Formula	Space group	Functional	Remark	Result
ClNOY2	No. 156	DFT (PBEsol)	-	computed band-gap energy 2.74 eV
Ge3Pt2Se5	No. 166	DFT (PBEsol)	doubtful	N(E) within ~0.2 eV of EF 0.436 states/eV per atom